| formula | symmetry | theory | enthalpy of formation [eV atom⁻¹] |
|---|---|---|---|
| hexagonal Nd3ZrSb5 | #193 | r2SCAN+rVV10 | -1.15 |
| cubic LiCaAu2 | #225 | r2SCAN | -0.65 |